According to AMSET (on r2SCAN's bands), InGeTe3 (P-31m) has an electron mobility μn in the solar cell of 86.9 cm2/V·s and a μh in the photovoltaic cell of 199.2 cm2/V·s.
At the AMSET (on r2SCAN's bands) level, Pt2AgSe3 (P-3m1) shows an electron mobility μn in the solar cell of 1242.7 cm2/V·s and a μh in the photovoltaic cell of 53.6 cm2/V·s.